DFT results

Calculations on Mg₂Pb₃S₃Se₂ (space group R3̄m) with HSE06 yield a volume of 24 Å³ per atom.
Calculations on Pb2Sn2SeS2Te (space group Cm) with MACE-MPA-0 (machine-learned potential) yield a volume of 29 Å³ per atom.